r2SCAN gives monoclinic B2 Ca1 Ni2 (C2/c) an average Ca Bader charge of 1.39 e, an average Ni Bader charge of -0.23 e and an average B Bader charge of -0.47 e.

r2SCAN predicts that triclinic Mo1 N2 O1 Y1 (P1) has an average Bader volume per Y atom of 12.5 Å3, an average Bader volume per Mo atom of 9.9 Å3, an average Bader volume per O atom of 12.1 Å3 and an average Bader volume per N atom of 12.5 Å3.